DFT results

Compound & System & Method & Remark & Nuclear quadrupole coupling constant C_Q of ¹⁷O [MHz] & Quadrupole asymmetry parameter η \\
\hline
amorphous InGaZnO4 & O atom (bonded to 2 In and 2 Zn; 3.88 Å from the defect) at interstitial H (charge +1; as a hydroxyl; nearest metals In at 2.6 Å, In at 2.6 Å, In at 2.8 Å, Ga at 3.3 Å and In at 3.3 Å) & r2SCAN & such values missed their lab check; a learned potential made the glass; the sign means little, as η is near 1 & 3.66 & 0.94 \\